Simulation summary

crystal	system	functional	remark	result
gas-phase proton-transfer reaction MoCl₃F₃ + HCl → MoCl₄F₂ + HF	-	ωB97X-D3(BJ)	-	Mo-Cl distance (new bond in the first product) 2.26 Å; Mo-Cl Mayer bond order (new bond in the first product) 1.16; Hirshfeld charge on the Mo in the first product 0.85 e; H-F distance (new bond in the second product) 0.93 Å; H-F Mayer bond order (new bond in the second product) 0.97
gas-phase proton-transfer reaction MoO(NH₂)₂Cl₂ + NH₃ → MoO(NH₂)₃Cl + HCl	-	ωB97X-D3(BJ)	-	Mo-Cl distance (reacting bond in the first reactant) 2.44 Å; Mo-Cl Mayer bond order (reacting bond in the first reactant) 0.91; Hirshfeld charge on the Mo in the first reactant 0.86 e; H-N distance (reacting bond in the second reactant) 1.01 Å; H-N Mayer bond order (reacting bond in the second reactant) 1.00
gas-phase formation of Mo(CH₂CHCH₂)₃Cl and Al(CH₂CHCH₂)Cl₂ from Mo(CH₂CHCH₂)₄ and AlCl₃ via ligand exchange	-	ωB97X-D3(BJ)	-	Mo-Cl distance (new bond in the first product) 2.39 Å; Mo-Cl Mayer bond order (new bond in the first product) 0.99; Hirshfeld charge on the Mo in the first product 0.54 e; Al-C distance (new bond in the second product) 1.94 Å; Al-C Mayer bond order (new bond in the second product) 1.52; Hirshfeld charge on the Al in the second product 0.48 e
transition state of the gas-phase protolysis Mo((CH3)3CN)2Cl2 + N2H4 → Mo((CH3)3CN)2(NH2NH)Cl + HCl	singlet path, step 1 of 2	ωB97X-D3(BJ)	-	Mo-Cl distance (bond that the reaction breaks) 3.72 Å; Mo-Cl Mayer bond order (bond that the reaction breaks) 0.09; H-N distance (bond that the reaction breaks) 1.07 Å; H-N Mayer bond order (bond that the reaction breaks) 0.76; Mo-N distance (bond that the reaction forms) 2.11 Å; Mo-N Mayer bond order (bond that the reaction forms) 1.00
gas-phase proton-transfer reaction Mo(CH₃O)₂Cl₃ + CH₃OH → Mo(CH₃O)₃Cl₂ + HCl	-	ωB97X-D3(BJ)	-	Mo-Cl distance (reacting bond in the first reactant) 2.24 Å; Mo-Cl Mayer bond order (reacting bond in the first reactant) 1.12; Hirshfeld charge on the Mo in the first reactant 0.78 e; H-O distance (reacting bond in the second reactant) 0.96 Å; H-O Mayer bond order (reacting bond in the second reactant) 0.98
transition state of the gas-phase ligand exchange MoCp2Cl2 + Al(CH3)3 → Mo(CH3)Cp2Cl + Al(CH3)2Cl	singlet path	ωB97X-D3(BJ)	spin-contaminated	Mo-Cl distance (breaking bond) 3.85 Å; Mo-Cl Mayer bond order (breaking bond) 0.05; Al-C distance (breaking bond) 2.00 Å; Al-C Mayer bond order (breaking bond) 0.98; Mo-C distance (forming bond) 4.49 Å; Mo-C Mayer bond order (forming bond) 0.00
activated complex in the gas-phase protolytic reaction between MoOCl₄ and CH₃SH that yields MoO(CH₃S)Cl₃ and HCl	singlet path	ωB97X-D3(BJ)	-	Mo-Cl distance (breaking bond) 2.76 Å; Mo-Cl Mayer bond order (breaking bond) 0.49; H-S distance (breaking bond) 1.60 Å; H-S Mayer bond order (breaking bond) 0.47; Mo-S distance (forming bond) 2.51 Å; Mo-S Mayer bond order (forming bond) 0.80